Computed values

Task: estimate the r2SCAN + SOC result for sodium yttrium tin chloride (NaYSn2Cl8) in P2/m, No. 10.
Answer: valence spin splitting 0.00 meV, valence spin splitting coefficient α 0.00 eV Å, conduction spin splitting 0.00 meV and conduction spin splitting coefficient α 0.00 eV Å

Task: estimate the r2SCAN+rVV10 result for lithium thallium zinc bromide (LiTlZn2Br6) in C2/c, No. 15.
Answer: mean Bader charge (Li) 0.90 e, mean Bader charge (Tl) 0.69 e, mean Bader charge (Zn) 1.05 e and mean Bader charge (Br) -0.61 e

Q: What does DFT (r2SCAN) give for Y5Pd4Zn in P4/mmm?
A: The states at the Fermi level per eV per atom of its element (Y 4d) is 0.73, the states at the Fermi level per eV per atom of its element (Pd 4d) is 0.19 and the states at the Fermi level per eV per atom of its element (Zn 3d) is 0.015.

Task: estimate the DFT (r2SCAN) result for dysprosium nickel gallium selenide (Dy3NiGaSe7) in P63, No. 173.
Answer: field gradient Vzz (Ni) 1.12 ×10²¹ V/m², field gradient's asymmetry (Ni) 0.01, quadrupole coupling size (Ni) 4.40 MHz, highest NQR line (Ni) 2.20 MHz, field gradient Vzz (Ga) 0.67 ×10²¹ V/m² and field gradient's asymmetry (Ga) 0.00

Q: What does DFT (r2SCAN) give for Cu3Zn2Ga8 intermetallic in P2/m, No. 10?
A: The electrons per atom (filled shells, Cu 3d) is 9.7, the band centre from the Fermi level (filled shells, Cu 3d) is -3.81 eV, the electrons per atom (filled shells, Zn 3d) is 9.9, the band centre from the Fermi level (filled shells, Zn 3d) is -7.96 eV, the electrons per atom (filled shells, Ga 4s) is 1.2 and the band centre from the Fermi level (filled shells, Ga 4s) is -6.39 eV.

Task: estimate the r2SCAN+rVV10 result for BaY2Se4 in Cmcm.
Answer: electron mass (along a) 0.27 m_e, electron mass (along b) 0.61 m_e and electron mass (along c) 1.1 m_e

Q: What does DFT (r2SCAN) give for Ba5Ga5Sn intermetallic in P-6m2, No. 187?
A: The interband ε2 (0.5 eV) is 8.4, the interband ε2 (0.75 eV) is 16, the interband ε2 (1 eV) is 18, the interband ε2 (1.25 eV) is 28, the interband ε2 (1.5 eV) is 22 and the interband ε2 (2 eV) is 20.

Task: estimate the r2SCAN+rVV10 result for C13H13CuKN2O3S in P-1, No. 2.
Answer: effective density of valence states at 300 K 1e+21 per cm³, distance to the next valence band of its spin 0.00 eV and distance to the valence top of the other spin 0.01 eV